r2SCAN run on Al3Nb [I4/mmm, no. 139], D0₂₂-type, [1-10] shear on (110), only the resolved shear stress nonzero (remark: past the first instability in r2SCAN) finished: true shear stress τ at γ = 19.2% = 12.7 GPa, true shear stress τ at γ = 20.2% = 12.8 GPa, true shear stress τ at γ = 21% = 12.7 GPa, true shear stress τ at γ = 21.9% = 12.6 GPa, true shear stress τ at γ = 22.8% = 12.1 GPa, true shear stress τ at γ = 24.5% = 11.0 GPa
RPBE run on TiB2 [P6/mmm, no. 191], AlB2 structure, sheared on the (0001) plane in the [2-1-10] direction, all other stresses zero finished: true shear stress τ at γ = 21% = 39.2 GPa, true shear stress τ at γ = 24.5% = 41.6 GPa, true shear stress τ at γ = 28% = 42.8 GPa, true shear stress τ at γ = 31.5% = 42.5 GPa, true shear stress τ at γ = 35% = 41.5 GPa
RPBE run on CdTe [F-43m, no. 216], pure shear stress on the (110) plane in the [001] direction finished: true shear stress τ at γ = 31.5% = 1.03 GPa
PBEsol run on GaSb [F-43m, no. 216], (111)[11-2] shear at a constant hydrostatic pressure of 4 GPa, other stress components relaxed, stress and strain relative to the hydrostatic state finished: true shear stress τ at γ = 1.4% = 0.36 GPa, true shear stress τ at γ = 3.5% = 0.87 GPa, true shear stress τ at γ = 7% = 1.61 GPa, true shear stress τ at γ = 10.5% = 2.19 GPa, true shear stress τ at γ = 14% = 2.56 GPa, true shear stress τ at γ = 17.5% = 2.73 GPa
RPBE run on ZrO2 [Pca21, no. 29], polar orthorhombic, axes b < c < a, shear on the (001) plane along [010], other stress components relaxed (remark: past the peak, where the crystal may have given way) finished: true shear stress τ at γ = 9.2% = 5.26 GPa
r2SCAN run on InP [F-43m, no. 216], ordered alloy formed by replacing 1 out of every 8 In atoms with Al, neutral In7AlP8 supercell, space group F-43m, (111)[11-2] shear, all other stress components relaxed finished: true shear stress τ at γ = 21% = 3.95 GPa, true shear stress τ at γ = 24.5% = 4.28 GPa, true shear stress τ at γ = 28% = 4.55 GPa, true shear stress τ at γ = 31.5% = 4.77 GPa, true shear stress τ at γ = 35% = 4.92 GPa, true shear stress τ at γ = 38.5% = 4.99 GPa
PBEsol run on AlMo3 [Pm-3n, no. 223], Cr3Si structure, sheared on the (001) plane in the [010] direction, all other stresses zero finished: true shear stress τ at γ = 21% = 20.0 GPa, true shear stress τ at γ = 24.5% = 21.9 GPa, true shear stress τ at γ = 28% = 23.2 GPa, true shear stress τ at γ = 31.5% = 23.8 GPa, true shear stress τ at γ = 35% = 23.6 GPa, true shear stress τ at γ = 38.5% = 23.0 GPa
r2SCAN run on SrF2 [Fm-3m, no. 225], CaF2-type, under pure shear stress on (001) along [100] finished: true shear stress τ at γ = 21% = 6.80 GPa, true shear stress τ at γ = 24.5% = 7.80 GPa
r2SCAN run on W [Pm-3n], A15 structure, in shear on (011) along [100], other stresses relaxed finished: true shear stress τ at γ = 21% = 20.1 GPa, true shear stress τ at γ = 24.5% = 21.5 GPa, true shear stress τ at γ = 25.8% = 21.6 GPa, true shear stress τ at γ = 28% = 21.3 GPa, true shear stress τ at γ = 31.5% = 20.6 GPa
RPBE run on Ru [Fm-3m, no. 225], pure shear stress on the (110) plane in the [1-10] direction finished: true shear stress τ at γ = 1.4% = 1.62 GPa, true shear stress τ at γ = 3.5% = 4.05 GPa, true shear stress τ at γ = 7% = 8.46 GPa, true shear stress τ at γ = 10.5% = 13.2 GPa
PBEsol run on AlRh [Pm-3m, no. 221], pure shear stress on the (110) plane in the [001] direction (remark: past the first instability in r2SCAN) finished: true shear stress τ at γ = 21% = 16.4 GPa, true shear stress τ at γ = 24.5% = 17.0 GPa, true shear stress τ at γ = 28% = 17.1 GPa, true shear stress τ at γ = 31.5% = 16.7 GPa
RPBE run on VN [Fm-3m, no. 225], pure shear stress on the (111) plane in the [11-2] direction (remark: in r2SCAN the structure is unstable, or nearly so, even before it's strained) finished: true shear stress τ at γ = 42% = 41.0 GPa, true shear stress τ at γ = 45.5% = 41.9 GPa, true shear stress τ at γ = 49% = 42.4 GPa, true shear stress τ at γ = 52.5% = 42.1 GPa, true shear stress τ at γ = 56% = 41.5 GPa